When L12 Ag3Au in Pm-3m (on the lattice of Ag3In) is calculated with GGA-PBEsol, the EPC constant λ is 0.180 and the conduction-electron mean free path at 300 K is 32.78 nm. We ran r²SCAN on TiN (titanium nitride) (at 3 GPa) and found that its EPC constant λ is 0.740 and its conduction-electron mean free path at 300 K is 3.883 nm. Experimentally, Au (Fm-3m) has an electron–phonon coupling constant of 0.13 (femtosecond pump-probe reflectivity). When Au (gold) is calculated with r²SCAN, the EPC constant λ is 0.206 and the conduction-electron mean free path at 300 K is 30.67 nm. We ran r²SCAN on rock-salt lanthanum monosulfide in Fm3̄m and found that its EPC constant λ is 0.416 and its conduction-electron mean free path at 300 K is 6.571 nm.